First-principles data

PET-MAD-S 1.6 (machine-learned potential) predicts that NiTi (#11) (-4.5% biaxial strain parallel to (010)) has a lowest optical phonon frequency at Γ (imaginary shown as negative) of 148.0 cm⁻¹.
PET-OMat-S (machine-learned potential) predicts that Fe3In (Pm-3m) (on the lattice of Pt3In) has a lowest optical phonon frequency at Γ (imaginary shown as negative) of 57.35 cm⁻¹.
DFT-r2SCAN predicts that K4ZnP2 (#166) has a lowest optical phonon frequency at Γ (imaginary shown as negative) of 53.92 cm⁻¹, an average high-frequency dielectric constant of 4.238 and a directionally averaged long-wavelength refractive index of 2.059.
DFT-PBEsol predicts that Pb2TeS (P4/mmm) has a lowest optical phonon frequency at Γ (imaginary shown as negative) of -70.58 cm⁻¹.
DFT-PBEsol predicts that tetragonal CsO2 has a lowest optical phonon frequency at Γ (imaginary shown as negative) of 129.9 cm⁻¹.
Stillinger-Weber (force field) gives a sheet of Mo2Te3S (+4.8% in-plane biaxial strain) a lowest optical phonon frequency at Γ (imaginary shown as negative) of 90.84 cm⁻¹.
MACE-MPA-0 (machine-learned potential) predicts that Au2BaSnO4 (P-3m1) has a lowest optical phonon frequency at Γ (imaginary shown as negative) of 29.78 cm⁻¹.
RPBE gives BaHCl (P4/nmm) a lowest optical phonon frequency at Γ (imaginary shown as negative) of 70.86 cm⁻¹, an average high-frequency dielectric constant of 3.384, a directionally averaged long-wavelength refractive index of 1.840 and an optical birefringence (extraordinary minus ordinary) of -0.022.
DFT-PBEsol gives Y2InN3 (#164) (under an applied pressure of 15 GPa) a lowest optical phonon frequency at Γ (imaginary shown as negative) of 117.6 cm⁻¹ and an average high-frequency dielectric constant of 9.045.
MACE-MPA-0 (machine-learned potential) gives Na5CoSO2 (P4/mmm) (-1.5% biaxial strain in the (001) plane, other dimensions held) a lowest optical phonon frequency at Γ (imaginary shown as negative) of 80.05 cm⁻¹.
PET-MAD-S 1.6 (machine-learned potential) predicts that InGaPSb (#25) (-0.8% biaxial strain parallel to (010)) has a lowest optical phonon frequency at Γ (imaginary shown as negative) of 61.60 cm⁻¹.
DFT-PBEsol gives AgAl3 (#123) (same cell size and shape as CuAl3) a lowest optical phonon frequency at Γ (imaginary shown as negative) of 106.0 cm⁻¹.